Calculated properties

1. NaAgF2 (P21/m), -1% uniaxial strain along [100]: r²SCAN+D3(BJ) (remark: without LO-TO splitting) highest phonon wavenumber at q = 0 (without LO–TO splitting) 326 cm-1
2. SnMgCuAgTe₄ (I-4): r2SCAN average electron effective mass 0.07 m0